First-principles data

LaYIr4 (F-43m, #216) / SevenNet-0 (machine-learned potential) / energy of formation -0.73 eV per atom
SrCa2LaNi (P4/mmm, #123), -1.5% (100) biaxial strain / PBEsol (remark: without LO-TO splitting) / top optical phonon 210 cm⁻¹